Calculated properties

Calculations on LaScO3 in its perovskite form (monodomain P21/m phase under +3% (001) epitaxial strain, pseudocubic axes chosen so that a ≤ b, 0 K, lattice vectors fixed) with LDA (remark: not checked against measurements) yield a mean static dielectric constant ε_0 of 37.0, a static dielectric constant perpendicular to the film of 27.6, a static k-value in the a direction of 40.8, a static dielectric constant along b of 42.7 and a c-axis static dielectric constant of 27.6.
Calculations on polar orthorhombic (Pca21) HfO2 with Cd on 6.25% of the cation sites and compensating vacancies on 3.12% of the O sites (stress-free, one quasi-random Hf30Cd2O62 cell) with HSE06 yield an ε_r^S (static, mean) of 20.4, a static relative permittivity ε_r along the long axis a at constant strain of 18.5, a constant-strain static dielectric constant, b-axis component of 21.2 and a static dielectric constant along the polar c axis at fixed strain of 21.5.
Calculations on Pca2₁ Hf0.5Zr0.5O2 with La on 12.5% and Nb on 12.5% of the cation sites (fully relaxed, single Hf12Zr12La4Nb4O64 SQS) with r2SCAN+rVV10 (remark: linear only in small fields) yield an ε_r^S (static, mean) of 30.8, a static relative permittivity ε_r along the long axis a at constant strain of 23.7, a constant-strain static dielectric constant, b-axis component of 30.7 and a static dielectric constant along the polar c axis at fixed strain of 38.1.
With HSE06, we obtain for ZrO2 in the polar orthorhombic Pca2_1 structure with Si replacing 6.25% of the cations, the dopants filling adjacent (001) cation planes of the polar phase in turn (fully relaxed Zr30Si2O64 supercell) an ε_r^S (static, mean) of 26.2, a static relative permittivity ε_r along the long axis a at constant strain of 20.3, a constant-strain static dielectric constant, b-axis component of 28.1 and a static dielectric constant along the polar c axis at fixed strain of 30.2.
Calculations on In/Ta co-doped tetragonal HfO2 (P42/nmc) with 3.12% In and 3.12% Ta on the cation sites (fully relaxed, single Hf30InTaO64 SQS) with LDA (remark: the same calculation in r2SCAN+rVV10 missed its lab check; the cell is held, and may deform if free; linear only in small fields; functionals disagree widely) yield an ε_r^S (static, mean) of 83.2, a smallest principal static relative permittivity, strain-clamped of 18.2, an intermediate principal component of the static permittivity tensor (clamped) of 106.3 and a largest principal static dielectric constant at fixed strain of 125.2.
With PBEsol, we obtain for monoclinic (P21/c) HfO2 with Si on 6.25% of the cation sites (clamped to the polar phase's (001) plane at -2% biaxial strain, in its own lowest orientation, one quasi-random Hf30Si2O64 cell) (remark: not checked against measurements) an ε_r^S (static, mean) of 18.3, an ε_⊥ at constant strain (long axis ∥ film normal, twofold axis in the film plane) of 15.6, an average ion-clamped dielectric constant ε_∞ of 4.93, a smallest principal static relative permittivity, strain-clamped of 15.5, an intermediate principal component of the static permittivity tensor (clamped) of 19.3 and a largest principal static dielectric constant at fixed strain of 20.1.
Calculations on tetragonal (P42/nmc) Hf0.5Zr0.5O2 with Zn on 3.12% of the cation sites and compensating vacancies on 1.56% of the O sites (clamped to the polar phase's (001) plane at -2% biaxial strain, in its own lowest orientation, one quasi-random Zr16Hf15ZnO63 cell) with r2SCAN (remark: the same calculation in r2SCAN+rVV10 missed its lab check; the tetragonal cell is distorted, and is tetragonal only on average; functionals disagree widely) yield an ε_r^S (static, mean) of 26.1, an out-of-plane static dielectric constant at fixed strain, with the fourfold axis along the film normal of 19.1, a smallest principal static relative permittivity, strain-clamped of 19.0, an intermediate principal component of the static permittivity tensor (clamped) of 29.5 and a largest principal static dielectric constant at fixed strain of 29.7.
Calculations on P21/c ZrO2 with 3.12% of the cations replaced by Mg, charge-balanced by O vacancies at 1.56% site concentration (in-plane lattice fixed to the polar phase's (001) plane at -3% biaxial strain, most stable orientation of this phase, one Zr31MgO63 special quasirandom structure) with LDA (remark: not checked against measurements) yield an ε_r^S (static, mean) of 17.9, an ε_⊥ at constant strain (long axis ∥ film normal, twofold axis in the film plane) of 15.5, an average ion-clamped dielectric constant ε_∞ of 5.26, a smallest principal static relative permittivity, strain-clamped of 15.4, an intermediate principal component of the static permittivity tensor (clamped) of 18.7 and a largest principal static dielectric constant at fixed strain of 19.7.
Calculations on (Y,Ti):Hf0.5Zr0.5O2, tetragonal P42/nmc, 12.5% Y plus 6.25% Ti cation-site substitution with compensating vacancies on 3.12% of O sites (fully relaxed, single Hf13Zr13Y4Ti2O62 SQS) with PBEsol (remark: the same calculation in r2SCAN+rVV10 missed its lab check; the tetragonal cell is distorted, and is tetragonal only on average) yield an ε_r^S (static, mean) of 34.0, a smallest principal static relative permittivity, strain-clamped of 22.8, an intermediate principal component of the static permittivity tensor (clamped) of 37.0 and a largest principal static dielectric constant at fixed strain of 42.0.
Calculations on Pca2₁ ZrO2 with La on 6.25% and Nb on 6.25% of the cation sites (fully relaxed, single Zr28La2Nb2O64 SQS) with HSE06 yield an ε_r^S (static, mean) of 27.8, a static relative permittivity ε_r along the long axis a at constant strain of 22.5, a constant-strain static dielectric constant, b-axis component of 30.3 and a static dielectric constant along the polar c axis at fixed strain of 30.6.
Calculations on P21/c Hf0.5Zr0.5O2 with 3.12% of the cations replaced by Mg, charge-balanced by O vacancies at 1.56% site concentration (in-plane lattice fixed to the polar phase's (001) plane at +1% biaxial strain, most stable orientation of this phase, one Zr16Hf15MgO63 special quasirandom structure) with LDA (remark: not checked against measurements) yield an ε_r^S (static, mean) of 18.7, an ε_⊥ at constant strain (long axis ∥ film normal, twofold axis in the film plane) of 15.5, an average ion-clamped dielectric constant ε_∞ of 5.08, a smallest principal static relative permittivity, strain-clamped of 15.3, an intermediate principal component of the static permittivity tensor (clamped) of 20.1 and a largest principal static dielectric constant at fixed strain of 20.8.
With PBEsol, we obtain for Ge-substituted Pca2₁ Hf0.25Zr0.75O2, 3.12% of cation sites (fully relaxed, single Zr24Hf7GeO64 SQS) an ε_r^S (static, mean) of 25.7, a static relative permittivity ε_r along the long axis a at constant strain of 21.7, a constant-strain static dielectric constant, b-axis component of 28.3 and a static dielectric constant along the polar c axis at fixed strain of 27.1.